Simulation summary

When a neutral missing platinum atom in Zr2PtPdAl2 (P-6m2) (vs. pure elements, 36 atoms/cell) is calculated with r²SCAN, the formation energy E_f is 3.26 eV.
We ran GGA-PBEsol on a neutral Ge interstitial in BaGaGeH (P3m1) (36-atom cell, from the pure elements) and found that its formation energy E_f is 3.30 eV.
We ran DFT-LDA on a neutral strontium interstitial in Sr2Al7Si (P-4m2) (vs. pure elements, 40 atoms/cell) (remark: doubtful: it includes the strain energy of another functional's geometry) and found that its formation energy E_f is 2.61 eV.
We ran DFT-LDA on a neutral Ga vacancy (site 4 of 5) in SrAg3Ga9 (P-1) (26-atom cell, from the pure elements) (remark: doubtful: it includes the strain energy of another functional's geometry) and found that its formation energy E_f is 0.24 eV.
We ran HSE on a neutral missing nitrogen atom (next to 3 Hf and 3 Zr) in HfZrMoN3 (P-6m2) (vs. pure elements, 48 atoms/cell) (remark: doubtful: it includes the strain energy of another functional's geometry) and found that its formation energy E_f is 3.37 eV.
When a neutral silicon interstitial in Hf3Co2NiSi3 (P3m1) (vs. pure elements, 36 atoms/cell) is calculated with r2SCAN+rVV10 (remark: doubtful: it includes the strain energy of another functional's geometry), the formation energy E_f is -1.19 eV.
When a neutral arsenic-on-phosphorus antisite (next to 4 In) in In5GaP2As4 (P3m1) (vs. pure elements, 36 atoms/cell) is calculated with MS-PBEl (remark: doubtful: it includes the strain energy of another functional's geometry), the formation energy E_f is 0.00 eV.
We ran WC on a neutral indium-on-tellurium antisite (site 1 of 3) in ordered In0.6Ga0.4Te (C2/m) (vs. pure elements, 30 atoms/cell) (remark: doubtful: it includes the strain energy of another functional's geometry) and found that its formation energy E_f is 0.65 eV.
When a neutral oxygen interstitial in CdO (P63mc) (32-atom supercell, O-rich conditions) is calculated with HSE (remark: doubtful: it includes the strain energy of another functional's geometry), the formation energy E_f is 1.67 eV.
When a neutral Se-on-As antisite in Y4AsPSe2 (P2/m) (32-atom cell, from the pure elements) is calculated with r²SCAN, the formation energy E_f is -0.30 eV.
When a neutral Cu vacancy in Cu6NbO8 (Fm-3m) (30-atom cell, from the pure elements) is calculated with GGA-PBEsol, the formation energy E_f is -0.38 eV.
When a neutral antimony-on-palladium antisite (site 2 of 3) in Sr3Pd4Sb4 (Pmmm) (vs. pure elements, 33 atoms/cell) is calculated with r²SCAN, the formation energy E_f is 1.63 eV.
We ran MACE-MPA-0 (machine-learned potential) on a neutral C vacancy (site 5 of 5) in Zr3TiMoC5 (Cm) (30-atom cell, from the pure elements) and found that its formation energy E_f is -0.56 eV.
When a neutral Cr vacancy in TaWCr4 (F-43m) (24-atom cell, from the pure elements) is calculated with PET-OMat-S (machine-learned potential), the formation energy E_f is 2.21 eV.
We ran PET-OMAD-S (machine-learned potential) on a neutral Ti-on-Nb antisite (site 2 of 3) in Zr2TiNb3N6 (P3m1) (48-atom cell, from the pure elements) and found that its formation energy E_f is -0.96 eV.
When a neutral germanium-on-carbon antisite (site 1 of 4) in ordered Ge1.75Si0.25C (P3m1) (vs. pure elements, 36 atoms/cell) is calculated with GGA-PBEsol, the formation energy E_f is -0.63 eV.
When a neutral missing magnesium atom in MgLa2CBi (P4/mmm) (vs. pure elements, 40 atoms/cell) is calculated with AM05 (remark: doubtful: it includes the strain energy of another functional's geometry), the formation energy E_f is 0.95 eV.
When a neutral titanium interstitial in Ti3N (P6322) (24-atom supercell, N-rich conditions) is calculated with GGA-PBEsol, the formation energy E_f is 4.85 eV.
We ran SevenNet-0+D3(BJ) (machine-learned potential) on a neutral missing phosphorus atom in Y3PO3 (P-1) (vs. pure elements, 28 atoms/cell) and found that its formation energy E_f is 3.34 eV.
We ran r²SCAN on a neutral N vacancy (next to 3 Al and 3 Y) in YSc3Al2N6 (P-3m1) (48-atom cell, from the pure elements) and found that its formation energy E_f is 3.77 eV.
We ran r²SCAN on a neutral germanium-on-silicon antisite (site 5 of 10) in SnGeSi10 (P3m1) (vs. pure elements, 48 atoms/cell) and found that its formation energy E_f is 0.00 eV.
We ran rVV10 on neutral oxygen at an interstitial site in ordered HfSe1.5Te0.5 (Pm) (vs. pure elements, 24 atoms/cell) and found that its formation energy E_f is -2.40 eV.
We ran DFT-LDA on a neutral arsenic interstitial in AgAsO3 (R-3) (vs. pure elements, 30 atoms/cell) (remark: doubtful: it includes the strain energy of another functional's geometry) and found that its formation energy E_f is 2.04 eV.
When a neutral missing vanadium atom in Nb2VWC3 (R3m) (vs. pure elements, 28 atoms/cell) is calculated with r2SCAN+D3(BJ)-ATM+SOC (remark: doubtful: it includes the strain energy of another functional's geometry), the formation energy E_f is 3.89 eV.